Calculations on CuZnO<sub>2</sub> [P-4m2] ((001) plane strained biaxially by +3%, remaining dimensions unchanged) with DFT (PBE) yield a N(E) within ~0.2 eV of E<sub>F</sub> of 0.722 states/eV per atom.
With DFT (PBEsol), we obtain for Cs<sub>3</sub>TaNb<sub>2</sub>O<sub>9</sub> [Cmmm] a formation energy from the elements of -2.44 eV/atom.